Computed values

ωB97M-V//ωB97X-D3(BJ) predicts that the dissociation of isolated CuI⁻ to the Cu⁻ + I limit (remark: not checked against measurements; includes a large, rough spin-orbit shift) has a ΔE of dissociation at 0 K of 3.03 eV.
ωB97M-V//ωB97X-D3(BJ) gives the gas-phase dissociation BH(NEtMe)⁺ → B(NEtMe) + H⁺ (remark: not checked against measurements) a ΔE of dissociation at 0 K of 10.23 eV.
ωB97M-V//ωB97X-D3(BJ) gives the gas-phase reaction ReO2(NH2)⁻ → ReO(NH2) + O⁻ (remark: not checked against measurements) a ΔE of dissociation at 0 K of 7.20 eV.
ωB97M-V//ωB97X-D3(BJ) predicts that the gas-phase dissociation SnCl4(NH3)⁻ → SnCl3(NH3)⁻ (as loosely held pieces) + Cl (remark: not checked against measurements) has a ΔE of dissociation at 0 K of 1.90 eV.
ωB97M-V//ωB97X-D3(BJ) gives the gas-phase dissociation AlBrI2⁺ → AlI2⁺ + Br (remark: not checked against measurements) a ΔE of dissociation at 0 K of 1.75 eV.
ωB97M-V//ωB97X-D3(BJ) gives the gas-phase dissociation Cu(acac)(OH2)⁻ (in loosely held pieces) → Cu(acac)⁻ + H2O (acac: acetylacetonato) (remark: not checked against measurements) a ΔE of dissociation at 0 K of 0.48 eV.
ωB97M-V//ωB97X-D3(BJ) predicts that the gas-phase dissociation Rh(EtCp)(C2H4)⁻ → Rh(C2H4) + EtCp⁻ (remark: not checked against measurements) has a ΔE of dissociation at 0 K of 2.50 eV.
ωB97M-V//ωB97X-D3(BJ) gives the gas-phase dissociation HNO3⁻ (much stretched) → NO2 + OH⁻ (parent molecule: nitric acid) (remark: not checked against measurements) a ΔE of dissociation at 0 K of 1.19 eV.
ωB97M-V//ωB97X-D3(BJ) gives the gas-phase dissociation IrCp(PF3)⁻ → IrCp⁻ + PF3 (remark: not checked against measurements) a ΔE of dissociation at 0 K of 3.43 eV.
ωB97M-V//ωB97X-D3(BJ) predicts that the gas-phase dissociation CuBr⁻ → Cu + Br⁻ (remark: not checked against measurements) has a ΔE of dissociation at 0 K of 1.34 eV.
ωB97M-V//ωB97X-D3(BJ) predicts that gas-phase fragmentation of the PHCl⁻ anion to PCl⁻ and atomic hydrogen (remark: not checked against measurements) has a ΔE of dissociation at 0 K of 3.37 eV.
ωB97M-V//ωB97X-D3(BJ) gives gas-phase fragmentation of the InF2Cl⁻ anion to InFCl⁻ and atomic fluorine (remark: not checked against measurements) a ΔE of dissociation at 0 K of 3.62 eV.
ωB97M-V//ωB97X-D3(BJ) gives CCl2I2⁺(g) dissociating from its rearranged geometry to CClI2⁺(g) and Cl(g) (remark: not checked against measurements) a ΔE of dissociation at 0 K of 1.28 eV.
ωB97M-V//ωB97X-D3(BJ) predicts that the gas-phase formation of H⁻ and Ga(OH2) from the loosely held adduct GaH(OH2)⁻ (remark: not checked against measurements) has a ΔE of dissociation at 0 K of 2.32 eV.
ωB97M-V//ωB97X-D3(BJ) gives the gas-phase dissociation Et2S2⁻ → CH3CH2SSCH2 + CH3⁻ (parent molecule: diethyl disulfide) (remark: not checked against measurements) a ΔE of dissociation at 0 K of 3.68 eV.
ωB97M-V//ωB97X-D3(BJ) gives the gas-phase dissociation ClOF⁻ → ClF⁻ + O (remark: not checked against measurements) a ΔE of dissociation at 0 K of 2.30 eV.